DFT results

Task: estimate the r²SCAN result for HfGeO4 (space group I41/amd) (temperature: 300).
Answer: κL along the highest-κ direction at 300 K (r2SCAN, BTE) 14.38 W/mK, mean κ_lat at 300 K with no phonon–isotope scattering (r2SCAN phonon BTE) 13.07 W/mK, 4ph scattering rate Γ_4ph normalised by the total rate for heat-carrying modes at 300 K (BTE with r2SCAN force constants) 3.9 %, Λ50 at 300 K (phonon BTE, r2SCAN) 49.7 nm, a-axis lattice thermal conductivity at 300 K (r2SCAN, phonon BTE) 12.28 W/mK and b-axis κl at T = 300 K obtained by solving the BTE with the r²SCAN functional 12.28 W/mK

Q: What does r²SCAN+rVV10 give for TmCuZnS3 (space group P-1)?
A: The κL along the highest-κ direction at 300 K (r2SCAN, BTE) is 1.65 W/mK.